Computed values

TiTaVC₃ (P3m1), spin-orbit: if heavy
functional: Eliashberg theory (on r2SCAN's linear response, with PBEsol's spin-orbit correction)
ξ0 (clean limit, r2SCAN + any SOC correction): 48 nm
relative width of the superconducting gap distribution on the Fermi surface in r2SCAN, with any spin-orbit coupling correction: 32 %
r2SCAN λ⟨ω²⟩ with spin-orbit correction where applied: 1157 meV²

Ni₆Pd (R3̄)
functional: r²SCAN
mean atomic volume: 11.2 Å^3/atom

ordered MgTe₀.₇₅Se₀.₂₅ (P4̄m2)
functional: r2SCAN+rVV10
K0: 41 GPa

Sc₂CuN (P4/nmm)
functional: phonons alone in PBEsol, at 300 K
electron MFP at 300 K: 10.5 nm

(100)-oriented CuAgP₄ surface (P2₁/c)
functional: r²SCAN
valence band maximum below the vacuum level: 4.15 eV

Th2Te5 (Cmcm)
functional: r2SCAN+D4
net spin moment: 0.00 μ_B/atom

ZnNi₄O₅ (I4/m)
functional: r2SCAN+U
mean atomic volume: 9.3 Å^3/atom

TaC (tantalum(IV) carbide) (P6₃/mmc)
functional: PBEsol
K0: 345 GPa
measured: TaC (Fm-3m): bulk modulus 330 GPa

NaIn₄Se₅ (I4/m)
functional: anisotropic Eliashberg theory in r2SCAN
anisotropic Eliashberg Tc (r2SCAN): 6.7 K

SnTe₃O₈ (Ia3̄)
functional: HSE06+D3
calculated band gap Eg: 4.93 eV

TiRuSi (Pnma)
functional: r²SCAN
absorption length at 30.4 nm (TDDFT): 12.5 nm
absorption length at 58.4 nm (TDDFT): 10.9 nm
reflectance at a wavelength of 30.4 nm from time-dependent density functional theory: 0.93 %
reflectance at a wavelength of 58.4 nm from time-dependent density functional theory: 19.1 %

Be5PdTe6 (P42/mmc), temperature: 300
functional: r²SCAN
LTC in the direction of easiest heat flow at 300 K from the phonon Boltzmann equation at the r2SCAN level: 32.01 W m-1 K-1
r2SCAN-BTE orientationally averaged lattice thermal conductivity at 300 K in the isotopically pure limit: 31.24 W m-1 K-1
fractional four-phonon contribution to the inverse lifetime of heat-carrying phonons at 300 K from Boltzmann transport theory at the r2SCAN level: 7.8 %
phonon mean-free-path at a normalised accumulated thermal conductivity of 0.5 at 300 K (Peierls–Boltzmann equation, r²SCAN): 86.7 nm
lattice thermal conductivity along the a axis at 300 K from the Boltzmann transport equation with r2SCAN: 32.01 W m-1 K-1
b-axis lattice thermal conductivity at 300 K from the Boltzmann transport equation with r2SCAN: 32.01 W m-1 K-1

LaLuWB6 (Pbam)
functional: r²SCAN
shear modulus G: 174 GPa
Young's modulus of elasticity: 406 GPa

ordered KGeTa₀.₅Nb₀.₅O₅ (P1̄)
functional: G₀W₀@r2SCAN
smallest vertical quasi-particle gap at the G₀W₀ level with an r²SCAN reference: 5.42 eV
Eg,dir − Eg (G0W0 on r2SCAN): 0.10 eV

Nb₂SiS (P6̄m2)
functional: PBEsol
mass density: 6.50 g/cm^3
ΔE vs. competing phases: 112 meV atom⁻¹
density of states at the Fermi level: 0.24 per eV per atom

Dy₂ScAlO₆ (P2₁/c)
functional: HSE06
remark: 4f levels left out
calculated band gap Eg: 6.35 eV